Calculated properties

compound & system & theory & remark & result \\
\hline
amorphous SiO$_2$ surface with an OH density of 4.1 nm⁻² & reaction CF3C2H4SH → C3H4F3S* + H* (by S-H scission, opening one of the surface's Si-O bonds), supercell area of 1.45 nm² & optB88-vdW//r2SCAN+rVV10 & not checked against measurements; one patch of a glass that a learned potential made; the slab has a lower form & E(adsorbed products) − E(separated reactants) -0.51 eV \\
bare Cu(111) & reaction HfCpCl3 → Hf(C5H5)Cl2* + Cl* (HfCpCl3 = trichloro(cyclopentadienyl)hafnium), 0.88 nm² cell & r2SCAN+rVV10 & not checked against measurements & E(adsorbed products) − E(separated reactants) -1.33 eV \\
H atom transfer from adsorbed NH$_3$ to the Si-terminated NiSi$_2$(111) surface, leaving NH$_2$* & - & RPBE//rev-vdW-DF2 & not checked against measurements & energy of reaction with all species adsorbed separately -0.27 eV \\
the reaction CH3OH* → CH3O* + H* on Si-terminated MnP-type RhSi(011) (axes b < a < c) & - & optB88-vdW//rev-vdW-DF2 & not checked against measurements & energy of reaction with all species adsorbed separately -0.86 eV \\
O-transfer step from adsorbed COOH to the Mo(110) surface, COOH* → COH* + O* & - & r2SCAN+rVV10//rev-vdW-DF2 & not checked against measurements & energy of reaction with all species adsorbed separately -1.51 eV \\
*Rh(CH$_2$CHCH$_2$)(CO)$_2$ + *O → *Rh(CH$_2$CHCH$_2$)(CO) + *CO$_2$ on Rh(111) & - & rev-vdW-DF2 & this method puts whole depositions too far uphill & energy of reaction with all species adsorbed separately 0.84 eV \\
amorphous Ta2O5 with 4.7 OH per nm² & reaction O-H* + AlMe2Cl → O-AlMeCl* + CH4 (first ligand exchange), 1.27 nm² cell & HSE06-D3(BJ)//r2SCAN+rVV10 & not checked against measurements; one patch of a glass that a learned potential made & reaction energy from separated reactants to separated products -3.04 eV; E(separated products, best site found) − E(separated reactants) -3.46 eV; E(adsorbed products) − E(separated reactants), before desorption -2.32 eV \\
loss of Br from Al(CH$_3$CH(CH$_2$)CH$_3$)Br* forming Al(CH$_3$CH(CH$_2$)CH$_3$)* and Br* over Al$_3$Ta(110) (Al-terminated) & - & optB88-vdW//rev-vdW-DF2 & this method puts whole depositions too far uphill & energy of reaction with all species adsorbed separately 0.39 eV \\
Ge(100)-(2×1):H with one H per dimer atom & reaction Ge-H* + SnCl4 → Ge-SnCl3* + HCl, supercell area of 1.28 nm² & HSE06-D3(BJ)//r2SCAN+rVV10 & not checked against measurements & reaction energy from the separated reactants to the separated products -0.85 eV \\
non-crystalline Hf$_2$Si$_2$O$_5$N$_2$ & reaction Hf-N + HF → Hf-F + H-N of one molecule with one Hf-N bond, one bond chosen for a low TS, 2.21 Å long, coordination 3 O + 4 N at the attacked Hf and 2 Si + 2 Hf at the leaving N, angles to the bond at that N 94°, 94°, 142° & r2SCAN on r2SCAN+rVV10 geometries & the same calculation in r2SCAN+rVV10 missed its lab check on reaction energies; a learned potential made the glass; other bonds change too; the search is unsure in glasses with a metal; the molecule splits at another bond first; the attacked bond doesn't fully break & E(product) − E(empty glass) − E(free molecule) -1.24 eV \\
the reaction SiBrCl2* → SiCl2* + Br* on Si-terminated Mo5Si3(110) & - & RPBE//rev-vdW-DF2 & not checked against measurements & energy of reaction with all species adsorbed separately -0.96 eV \\
Ir(111) whose terrace holds 1.0 F atoms per nm² & etch step *IrF5 + *F → IrF6(g) (the Ir is an adatom, and takes F from the terrace), cell area 1.02 nm² & rev-vdW-DF2//r2SCAN+rVV10 & not checked against measurements & ΔE$_{reaction}$ (product adsorbed, most stable form found) 0.56 eV \\
reaction Ru(CH2CHCHCH2)(PhEt)* → Ru(cyclo[C(CHCH3)CHCHCHCHCH])(CH2CHCHCH2)* + H* on Ru(0001) & PhEt: ethylbenzene & RPBE//rev-vdW-DF2 & this method puts whole depositions too far uphill & energy of reaction with all species adsorbed separately -0.66 eV \\
reaction of adsorbed AlH(CH3)2 with adsorbed TiI4 to give adsorbed AlH(CH3)2I and adsorbed TiI3 on Al-terminated γ-TiAl(110) & - & optB88-vdW//rev-vdW-DF2 & this method puts whole depositions too far uphill; an adsorbed state has a lower form, perhaps behind a barrier; an adsorbate has partly split & energy of reaction with all species adsorbed separately -1.26 eV \\
bare α-Al2O3(0001) & ligand transfer O* + MoF6 → O-MoF5* + F*, which hands F to a top Al atom (originally bonded to 3 O), 1.37 nm² cell & RPBE//r2SCAN+rVV10 & not checked against measurements; other bonds change too & energy of reaction, separated reactants to product -2.92 eV \\
amorphous TiO$_2$ surface with an OH density of 4.1 nm⁻² & reaction MoCl5 → MoCl4* + Cl* at a full inhibitor layer of (dimethylamino)trimethylsilane (bound by SiMe3(NMe2) + H* → SiC3H9* + C2H7N; 3.4 per nm²), less one molecule per cell,, supercell area of 1.46 nm² & r2SCAN+rVV10 & not checked against measurements; a product has no bond to the surface, and might desorb; one patch of a glass that a learned potential made & E(adsorbed products) − E(separated reactants) -1.21 eV \\
H atom transfer from adsorbed CH$_2$N to the Si-terminated Mo$_3$Si(110) surface, leaving HCN* & - & rev-vdW-DF2 & not checked against measurements & energy of reaction with all species adsorbed separately 0.60 eV \\
amorphous HfAl2O5 & reaction Hf-O + H2O → Hf-OH + H-O of one molecule with one Hf-O bond, at one 3.89 Å bond picked for a low transition state and for a low product, with the attacked Hf bonded to 6 O, and the leaving O to 1 Al and 2 Hf at angles of 64°, 67° and 134° to the bond & r2SCAN+rVV10 & this method missed its lab check on reaction energies; a learned potential made the glass; other bonds change too; the search is unsure in glasses with a metal; the molecule falls apart with next to no barrier; the attacked bond doesn't fully break; counted from a lower form of the glass & E(product) − E(empty glass) − E(free molecule) -1.50 eV \\
elementary step SiClI$_2$* → SiClI* + I* on Si-terminated MoSi$_2$(10$\bar{1}$1) (hexagonal phase) & - & r2SCAN+rVV10//rev-vdW-DF2 & not checked against measurements; the surface itself rearranges & energy of reaction with all species adsorbed separately -0.99 eV \\
scission of CH$_3$CHCH$_2$* into CH$_3$CHCH* and H* on the (011) face of PtSi terminated by Si (axes b < a < c) & - & RPBE//rev-vdW-DF2 & not checked against measurements & energy of reaction with all species adsorbed separately 0.11 eV \\
breakdown of C$_2$H$_5$ already adsorbed on Co/Si-terminated CoSi(100) into CH$_3$* and CH$_2$* & - & rev-vdW-DF2 & not checked against measurements & energy of reaction with all species adsorbed separately 0.26 eV \\
the reaction CH3CH2CH3* → CH3CH2CH2* + H* on Sc/Si-terminated ScSi(010) (axes c < a < b) & - & rev-vdW-DF2 & not checked against measurements; the program warned about an electronic state & energy of reaction with all species adsorbed separately -0.02 eV \\
elementary step CH$_2$CH* + * → CH$_2$* + CH* on Si-terminated NbSi$_2$(10$\bar{1}$2) & - & optB88-vdW//rev-vdW-DF2 & not checked against measurements & energy of reaction with all species adsorbed separately -0.35 eV \\
surface reaction NiI$_2$_ads → NiI_ads + I_ads on NiAl(110), Al/Ni termination & - & rev-vdW-DF2 & this method puts whole depositions too far uphill & energy of reaction with all species adsorbed separately 0.27 eV \\